Computed values

Σ13(510) boundary in copper decorated with sulfur at interstitial void 1; r²SCAN; segregation energy normalized by the number of defects: -0.731 eV; excess volume: 0.733 Å; RA: 0.4698 fΩ m²
substitutional B on Si site 3 of plane 3, with 4 Si nearest neighbors, in sample 1 of an amorphous Ni₀.₅₀Si₀.₅₀ contact to Si; r²SCAN (VASP, relaxed); segregation energy relative to the bulk: -0.277 eV; electron Schottky barrier shift ΔφBn: 0.360 eV; ΔV (doped − undoped): -10.0 Å^3
insertion reaction of BF with the H₃Si–SiH₃ σ bond; OrbMol (a learned potential, on PBE0 structures); energy of the insertion transition state relative to the free reactants: 103.95 kJ/mol; reaction energy E_rxn: -140.24 kJ/mol; S–T gap of the attacking species: 262.59 kJ/mol
Ga substituting for Si in atomic plane 3 of the interface between amorphous Ti₀.₅₀(Si,Ge)0.50 and Si₀.₅Ge₀.₅ (site 2, coordinated by 1 Ge and 3 Si, sample 13); a tunnelling model on HSE06 (our DFT code, unrelaxed); base-10 logarithm of the contact resistivity in Ω·cm²: -9.13